First-principles data

Calculations on triclinic TlMnBr₄ (P1̄) with r2SCAN+U+rVV10 shifted to the HSE06 gap yield a calculated absorption onset energy minus bandgap of 0.24 eV, a direct absorption onset at α = 10 μm⁻¹ of 1.64 eV, an α at 589 nm (direct transitions only) of 13 per μm and an ideal solar cell efficiency η (thickness L = 0.5 μm, direct absorption) of 24.7 %.
With r2SCAN+rVV10 shifted to the HSE06 gap, we obtain for trigonal HoErGeBr₂ (P3m1) (remark: 4f levels left out) a calculated absorption onset energy minus bandgap of 0.50 eV, a direct absorption onset at α = 10 μm⁻¹ of 0.98 eV, an α at 589 nm (direct transitions only) of 29 per μm and an ideal solar cell efficiency η (thickness L = 0.5 μm, direct absorption) of 8.0 %.
Calculations on monoclinic LaSc₃S₆ (P2₁/m) with r2SCAN shifted to the HSE06 gap yield a calculated absorption onset energy minus bandgap of 0.75 eV, a direct absorption onset at α = 10 μm⁻¹ of 3.13 eV, an α at 589 nm (direct transitions only) of 0.58 per μm and an ideal solar cell efficiency η (thickness L = 0.5 μm, direct absorption) of 12.8 %.
With r2SCAN+rVV10 shifted to the HSE06 gap, we obtain for orthorhombic Rb₂Pd₃Se₄ (Fmmm) a calculated absorption onset energy minus bandgap of 0.26 eV, a direct absorption onset at α = 10 μm⁻¹ of 2.20 eV, an α at 589 nm (direct transitions only) of 2.8 per μm and an ideal solar cell efficiency η (thickness L = 0.5 μm, direct absorption) of 21.6 %.